First-principles data

We ran LAK ΔSCF on r2SCAN geometries on a Zn atom (neighbours O at 1.85, 1.90, 2.06 and 2.10 Å; nearest metal Zn at 2.93 Å) in underdense amorphous InGaZnO4 of density 5.24 g/cm³ (defect-free, quenched sample 4) (remark: not checked against measurements; a learned potential made the glass) and found that its core-level Zn 2p binding-energy shift (relative to its element's mean in the defect-free film) is -0.05 eV.